DFT results

CSe2 [Cmce] by r2SCAN+D3(BJ) (remark: doubtful: two programs disagree under rVV10) => min. optical phonon freq. at Γ (imag. as negative) 31.41 cm⁻¹
hexagonal AlNiP [P-6m2, hexagonal] by r2SCAN (remark: without LO-TO splitting) => top zone-centre optical mode 431 cm⁻¹
orthorhombic Ca2PtP [Amm2, orthorhombic] by HSE06 => K0 63 GPa
orthorhombic InGa3Sb4 [Pmm2, orthorhombic] by HSE06 => me* 0.03 mₑ
rhombohedral RbIF6 [R-3, rhombohedral], constrained to the CsIF6 lattice by PBEsol => min. optical phonon freq. at Γ (imag. as negative) 13.99 cm⁻¹, mean electronic dielectric constant ε∞ 2.198, isotropically averaged refractive index n(λ → ∞) 1.482, ne − no 0.022
monoclinic diiron boride [C2/m, monoclinic] by HSE06 => E_form -0.13 eV/atom; vs lab value: Fe2B (I4/mcm): formation enthalpy = -71.13 kJ/mol (298 K)
orthorhombic gallium vanadate [Cmcm, orthorhombic] by PBEsol => mean electronic dielectric constant ε∞ 4.442, isotropically averaged refractive index n(λ → ∞) 2.108
rhombohedral PdInAu2Sn2 [R3m, rhombohedral] by AM05 (remark: doubtful: it includes the strain energy of another functional's geometry) => E_form -0.20 eV/atom